third intermediate in the aqueous cleavage of the Si-O bond of Si(NHSiH3)2(OH)-OSiH3 (a cluster model of silicon oxynitride) by HF with H3O⁺, 3 further explicit waters, etchant at 1 mol/L, its parts already together, associative path; at this point: adduct; ωB97M-V/SMD//B3LYP-D4; Si-O Wiberg bond order (bond to the leaving group): 0.60; intrinsic atomic orbital charge on the central Si: 1.83 e; intrinsic atomic orbital charge on the leaving O: -1.03 e; Si-F Wiberg bond order (new bond): 0.51
isolated system of one neutral copper atom and one neutral antimony atom, spin treatment: unrestricted, state: lowest found; scalar-relativistic r2SCAN (remark: spin-contaminated, so the true ground state's may differ); net number of unpaired spins (0.35 Å apart): 0.00
N in place of O at the head-to-tail 90° domain wall on (011) in polar orthorhombic (Pca21) HfO2, a twin that exchanges b and c, by the operation (a,c,b), charge -1, defect at (0.25, 0.75, 0.25) of the non-polar parent's cell, O site 3-fold in one domain and 4-fold in the other, one defect per 74 Å² of wall; HSE06 on r2SCAN+rVV10 geometries (remark: not checked against measurements; the periodic cell distorts the wall's potential step; the wall slides freely from some places; a deeper place may be missing; uncorrected for its images' field, which can attract the wall); binding energy to the wall (positive if they attract): 0.061 eV
amorphous In-Ga-Zn-O (In:Ga:Zn = 1:1:2), O atom (bonded to 1 In, 1 Ga and 1 Zn; 3.45 Å from the defect) at interstitial H (charge +1; as a hydroxyl; nearest metals Zn at 2.3 Å, Zn at 2.5 Å, Ga at 2.5 Å, In at 2.9 Å and Ga at 3.0 Å); DFT (r2SCAN) (remark: not checked against measurements; a learned potential made the glass; without the cell's charged background, about 0.2 eV higher per unit of positive charge; with the core hole its sign may differ); initial-state O 1s binding-energy shift (relative to its element's mean in the defect-free film): -0.30 eV; initial-state O 1s binding-energy shift (relative to the same atom without the defect): 0.18 eV
Cl substituting for Ni at the coincidence interface of NiAl(110) with Ta-terminated WC-type TaN(0001), substituting on the most open Ni site, one solute atom per 1.51 nm², matched at 13:20 surface cells, rotated by 16.1°, TaN strained by 1.5% and -0.6%; DFT (r2SCAN) (remark: not checked against measurements; an idealized interface, with no sites tried inside the TaN); segregation energy from a substitutional site in bulk NiAl (negative if bound): -1.42 eV
TiAlN2 in I41/amd, Ru on N's site, an ordered alloy; RPBE on r2SCAN geometries (remark: not checked against measurements); solution energy (against bulk Ru and N2): 7.96 eV
melt-quenched amorphous InGaZnO₄ (quench rate 270 K/ps), O atom (bonded to 2 In, 1 Ga and 1 Zn; 3.04 Å from the defect) at interstitial H (charge -1; as a hydroxyl; nearest metals Zn at 2.4 Å, Ga at 2.4 Å, Ga at 2.5 Å, In at 2.7 Å and Zn at 2.7 Å); DFT (r2SCAN) (remark: such values missed their lab check; a learned potential made the glass; the structure isn't a minimum in HSE06; it may ionize in a larger cell; metals trap two of the electrons, and in HSE06 such forms are almost never as stable as charge +1); quadrupole coupling C_Q of ¹⁷O: 2.33 MHz; field-gradient asymmetry η: 0.82
zinc-blende GeSi in #216, zinc replacing silicon (Zn_Si); DD-RSH-CAM; distance from the Zn atom to its nearest neighbour, Ge (charge 0): 2.37 Å; displacement of the Zn atom from the lattice site (charge 0): 0.02 Å; distance from the Zn atom to its nearest neighbour, Ge (charge -1): 2.38 Å; displacement of the Zn atom from the lattice site (charge -1): 0.02 Å; distance from the Zn atom to its nearest neighbour, Ge (charge -2): 2.38 Å; displacement of the Zn atom from the lattice site (charge -2): 0.04 Å
bare W(110) surface, reaction Hf(MeCp)2Me(OMe) → C14H19HfO* + H* (by C-H scission; Hf(MeCp)2Me(OMe) = methoxo(methyl)bis(methylcyclopentadienyl)hafnium) at a full inhibitor layer of acetylacetone (enol) (bound by Hacac → C5H7O2* + ½ H2; 2.7 per nm²), 1.48 nm² periodic slab model; r2SCAN+rVV10 (remark: an unconfirmed saddle); reacting C-H distance at the transition state: 1.63 Å; reacting H-W distance at the transition state: 2.38 Å; reacting C-W distance at the transition state: 2.49 Å
MgO:Be (rock salt, 2 Be_Mg in 16 f.u.), one quasi-random cell, (111) film clamped to the lattice of TiN, space group P1, pseudocubic axes a ≤ b ≤ c; DFT-PBEsol (remark: not checked against measurements; includes local shifts around the defects); mean polar displacement of Mg along a: 0.027 Å; mean polar displacement of Mg along b: 0.027 Å; mean polar displacement of Mg along c: 0.013 Å; ionic polarization from formal charges: 19.5 μC/cm²
clean (100) surface of TiN, reaction Ru(tmm)(CO)3 → Ru(tmm)(CO)2* + CO* (Ru(tmm)(CO)3 = tricarbonyl(trimethylenemethane)ruthenium) at a full inhibitor layer of pivalic acid (bound by tBuCOOH → C5H9O2* + ½ H2; 3.9 per nm²), less one molecule per cell,, 1.78 nm² periodic slab model; r2SCAN+rVV10 (remark: not checked against measurements; from a constrained structure, not a true saddle); transition-state energy (relative to the separated reactants): 1.81 eV; activation barrier (from the adsorbed state): 2.27 eV; shift of the transition-state energy by the inhibitor (inhibited less uninhibited surface, each at its best site): 2.58 eV
gas-phase dissociative ionization e⁻ + SnCl2(NCMe) → SnCl2 + MeCN⁺ + 2 e⁻, NCMe: acetonitrile; PBE0-D3(BJ)//ωB97X-D3(BJ) (remark: not checked against measurements); thermochemical threshold energy at 0 K: 12.40 eV
τ-Ni₂₃B₆; RPBE//rev-vdW-DF2 (remark: only collinear orders in a small cell were searched); net magnetic moment per formula unit: 2.63 μB; largest atomic moment: 0.46 μB
H* + Ta(C₂H₅)F₄* → C₂H₆* + TaF₄* on Al-terminated Al₃Ta(110); RPBE//rev-vdW-DF2 (remark: a lower minimum lies just before the saddle); activation barrier from the separately adsorbed reactants: 0.16 eV
Si(001)-2x1:H, reaction H* + H* → H2(g) (recombinative desorption) at the two atoms of one dimer (Si-H and Si-H), 2.36 nm² simulation cell; transition-state theory on HSE06-D3(BJ)//r2SCAN+rVV10 (remark: r2SCAN+rVV10 missed its lab check on barriers); log10 of the rate constant of crossing the barrier in s⁻¹ (400 °C): -5.9; log10 of the rate constant of crossing the barrier in s⁻¹ (600 °C): -1.5; log10 of the rate constant of crossing the barrier in s⁻¹ (800 °C): 1.3; log10 of the rate constant of crossing the barrier in s⁻¹ (1000 °C): 3.2
bare Mo(110) surface, reaction Mo(NtBu)2(NMe2)2 → Mo(NtBu)(NMe2)2* + NtBu* (Mo(NtBu)2(NMe2)2 = bis(tert-butylimido)bis(dimethylamido)molybdenum) at a full inhibitor layer of butylphosphonic acid (bound by BuPO3H2 → PC4H10O3* + ½ H2; 5.9 per nm²), less one molecule per cell,, supercell area 1.54 nm², p_gas = 10 Pa; transition-state theory on r2SCAN+rVV10 (remark: not checked against measurements; a structure isn't fully relaxed; a surface atom is drawn up, over an unknown barrier; from a constrained structure, not a true saddle; its electronic state is in doubt; the reference layer relaxed to a lower form; with estimated vibrations); log10 of the prefactor of the reaction from the adsorbed state in s⁻¹ (250 °C): 9.5; log10 of the rate constant of the reaction from the adsorbed state in s⁻¹ (250 °C): -64.0
H2 adsorbed on Ru(0001) precovered with 1.9 dmpd per nm², 1.59 nm² cell, dmpd: 2,4-dimethylpentadienyl; rev-vdW-DF2 (remark: this method missed its lab check on clean surfaces; an adsorbed state may be short-lived; it may split as it lands; the clean surface's cell may differ in width); change in adsorption energy from the clean surface (positive if weaker): 0.30 eV
β-Si3N4(0001) with 6.0 NH2 and 6.0 NH per nm², Ti atom (in C9H21O3Ti; bonded to 3 O, and to N of the surface) of the adsorbed product of the step N-H* + Ti(OiPr)4 → N-Ti(OiPr)3* + iPrOH, coverage 0.67 per nm²; HSE06 ΔSCF on r2SCAN+rVV10 geometries (remark: its lab check passed, but had no case like this; its calibration, in a metal, may not carry over; the product may have lower forms; less sure, as electrons probably drifted into a level that the hole pulls down; less sure for a transition metal in a compound); core-level Ti 2p3/2 binding energy (from the vacuum level of the adsorbate-free surface, calibrated to one measured line): 461.06 eV
gas-phase ion-pair formation e⁻ + As(SiMe3)Cl2 → As(SiMe3)Cl⁺ (rearranged) + Cl⁻ + e⁻; ωB97M-V//ωB97X-D3(BJ) (remark: not checked against measurements); thermochemical threshold energy at 0 K: 7.39 eV
isolated system of one neutral phosphorus atom and one neutral tantalum atom, spin treatment: unrestricted, state: lowest found; scalar-relativistic r2SCAN (remark: spin-contaminated, so the true ground state's may differ); net number of unpaired spins (1.2 Å apart): 2; net number of unpaired spins (1.5 Å apart): 0.00; net number of unpaired spins (1.6 Å apart): 0.00; net number of unpaired spins (1.8 Å apart): 0.00; net number of unpaired spins (2 Å apart): 0.00
bilayer of a-ZrO₂ on top of a-Al₂O₃, O atom (bonded to 1 Al at 1.82 Å and 2 Zr at 2.05 to 2.18 Å; 1.7 Å from the defect's centre; 1.3 Å into the amorphous ZrO2 from the interface) at an O vacancy (charge +1; spin moment 1 μB; 1.7 Å into the amorphous ZrO2 from the interface) in a stack; PBEsol ΔSCF on HSE06 geometries (remark: atoms' shifts narrowly missed their lab check; one small model of the interface; the mean of any spin-split line; includes a wider rearrangement of the stack; the carrier is trapped on other atoms nearby); core-level O 1s binding-energy shift (relative to the mean line inside the amorphous ZrO2 without the defect): 0.35 eV
β-gallium sesquioxide, chromium replacing gallium (Cr_Ga), 4-coordinate Ga site, mean Ga–O bond length 1.84 Å, spin-only moments 0 μB (charge +3) and 1 μB (charge +2); hybrid DFT (HSE06); mass-weighted displacement ΔQ between the charge states (+3/+2): 2.15 amu^½ Å; largest displacement of an atom between the charge states (+3/+2): 0.15 Å
Ti single atom on pristine 1T-phase PtSe₂ monolayer, free-standing; rev-vdW-DF2 on r2SCAN+rVV10 geometries (remark: the same calculation in r2SCAN+rVV10 missed its lab check); binding energy (at its deepest site, against the free atom, positive if bound): 6.04 eV
4H-SiC in P63mc, interstitial Ru, 4H polytype, charge -2, atom: C with 4 Si at 1.74 to 2.02 Å and 1 Ru at 2.09 Å, 2.1 Å from the defect; DFT (r2SCAN); Bader charge of C (ground state): -2.52 e; change in the Bader charge of C (from the perfect crystal): 0.21 e